DFT results

- α-cristobalite SiO2(101) with 4.9 single silanols per nm², band of the skeletal bend at CH bonded to two C and Ru (mixed with the bend of CH bonded to two C and Ru; skeletal bend at Ru bonded to five C and two O; the higher in wavenumber of 2 such; one mode per cell) at the reacting site before the step O-Ru(C5H5)* + H2O + H2O → O-Ru(OH)* + CpH + H2O (earlier: RuCp2 binds at O-H and loses Cp as CpH), 1.6 nm² cell: PBEsol (remark: such values missed their lab check in r2SCAN+rVV10) harmonic wavenumber 795 cm⁻¹